First-principles data

r2SCAN on r2SCAN+rVV10 geometries gives reacted HBr (split into Br (on Hf) and H (on O)) on hydroxyl-covered monoclinic HfO$_{2}$(001) with a bridging OH density of 7.6 × 10¹⁴ cm⁻² (coverage 0.95 per nm²) (remark: other products may be lower) a ΔE$_{vac}$ relative to the adsorbate-free surface of 0.26 eV.
r2SCAN molecular dynamics gives one impact of a neutral 25 eV Ar atom on α-cristobalite SiO2(101) with 4.9 OCH3 per nm² (incident along the normal, aimed at a point 0.1 Å from the highest Si atom, on a line that passes 1.24 Å from H 1.9 Å above the top and 1.33 Å from C 0.8 Å above the top, slab at 0 K) (remark: the total energy wasn't well conserved; one trajectory, not a mean) a kinetic energy of the atoms remaining in or on the target in the last MD frame (318 fs) of 6.62 eV, a potential energy change at the end of the simulation (318 fs) of 6.37 eV and a total energy absorbed by the damping that represents the bulk at the final time of 318 fs of 11.20 eV.